Task: estimate the HSE06-D3//r2SCAN+rVV10 result for BF3 adsorbed on α-cristobalite SiO2(101) with 4.9 single silanols per nm² (coverage 0.61 per nm², intact) (remark: the same calculation in r2SCAN+rVV10 missed its lab check).
Answer: energy of adsorption, negative when adsorption is favorable -0.63 eV